First-principles data

crystal, symmetry, system, experiment, theory, remark, result
zinc-blende indium phosphide, No. 216, -, "a = 5.869 Å (cubic), density = 4.78 g/cm³ (zincblende)", GGA-PBE, -, lattice constant a 5.959 Å; density 4.576 g/cm³; mean distance to the nearest neighbour 2.580 Å; mean distance from In to its 4 nearest neighbours 2.580 Å
Cs2BrI, P4/mmm, -, -, r2SCAN+D3(BJ), doubtful: it includes the strain energy of another functional's geometry, formation energy -2.1 eV per atom
PtSSe, No. 164, "ultrathin sheet, number of layers: 3", -, PBE+D3(BJ), doubtful, ionization energy 5.4 eV
sinoite (disilicon dinitride oxide), -, "(010) face, t_film = 11.1 Å", -, GGA-PBE, -, surface energy 2.0 J/m²